Crystal, Symmetry, Case, Method, Remark, Result
alpha-Ga2O3, R-3c, "vacancy on O's site, neutral, 1e20 defects/cm³", HSE06 (partly with r2SCAN force constants) + T-matrix and Boltzmann transport, the same calculation in r2SCAN missed its lab check; the change in the bonds probably reaches beyond the atoms calculated; a lower structure may have been missed; this charge state may not be the stable one, mean phonon-defect scattering rate τ⁻¹ at a frequency of 1.5 THz 85 ns⁻¹; mean phonon-defect scattering rate τ⁻¹ at a frequency of 2 THz 6.5 ns⁻¹; mean phonon-defect scattering rate τ⁻¹ at a frequency of 3 THz 33 ns⁻¹; mean phonon-defect scattering rate τ⁻¹ at a frequency of 4 THz 61 ns⁻¹; mean phonon-defect scattering rate τ⁻¹ at a frequency of 6 THz 79 ns⁻¹; mean phonon-defect scattering rate τ⁻¹ at a frequency of 8 THz 96 ns⁻¹
amorphous InGaZnO4, -, "Zn atom (bonded to 5 O; to 6 O without the defect; 2.35 Å from the defect) at an O vacancy (charge +2; the missing O was bonded to 1 In, 2 Ga and 1 Zn; nearest metals In at 2.3 Å, Zn at 2.3 Å, Ga at 2.4 Å, Ga at 2.7 Å and Ga at 2.9 Å)", HSE06 on r2SCAN geometries, such values missed their lab check; a learned potential made the glass; includes a lasting rearrangement of the glass, ⁶⁷Zn quadrupole coupling C_Q (eQV_zz/h) 15.6 MHz